Computed values

An oxygen–gold defect pair (O<sub>i</sub>–Au<sub>Si</sub>) in diamond cubic silicon (charge +1, Cs symmetry, local vibrational mode: the 2nd highest of 2, mostly of atoms other than the defect's O) was studied in PBEsol at r2SCAN's lattice, where its harmonic wavenumber for a supercell of 64 lattice sites with single-k-point sampling equals 576 cm⁻¹.
A boron interstitial defect (B<sub>i</sub>) in α-quartz silicon dioxide (charge -1, C1 symmetry, local vibrational mode: the highest of 2, mainly a stretch of O-B) was studied in RPBE at r2SCAN's lattice (remark: its lab check passed, but had no case like this), where its harmonic wavenumber ν̃ equals 1442 cm⁻¹.